Simulation summary

Crystal  Symmetry  Method  Result
K₂Cd₃F₈  C2/m  DFT (r2SCAN)  electric field gradient V_zz at K -1.02 ×10²¹ V/m²; electric field gradient asymmetry η at the potassium nucleus 0.20; modulus of the potassium nuclear quadrupole coupling e²Qq/h 1.48 MHz; highest pure quadrupole resonance frequency of potassium 0.746 MHz
CsLiCeSe₃  P2₁/m  r2SCAN+rVV10  electric field gradient V_zz at Cs -5.00 ×10²¹ V/m²; electric field gradient asymmetry η at the cesium nucleus 0.73; modulus of the cesium nuclear quadrupole coupling e²Qq/h 0.415 MHz; highest pure quadrupole resonance frequency of cesium 0.084 MHz; electric field gradient V_zz at Li -0.041 ×10²¹ V/m²; electric field gradient asymmetry η at the lithium nucleus 0.99
C₁₃H₁₆FN₅O₂S₂  P-1  r2SCAN+rVV10  electric field gradient V_zz at F 27.4 ×10²¹ V/m²; electric field gradient asymmetry η at the fluorine nucleus 0.22
Zr₂TaRh  P4/mmm  DFT (r2SCAN)  electric field gradient V_zz at Zr 0.40 ×10²¹ V/m²; electric field gradient asymmetry η at the zirconium nucleus 0.00; modulus of the zirconium nuclear quadrupole coupling e²Qq/h 1.69 MHz; highest pure quadrupole resonance frequency of zirconium 0.506 MHz; electric field gradient V_zz at Ta 26.2 ×10²¹ V/m²; electric field gradient asymmetry η at the tantalum nucleus 0.00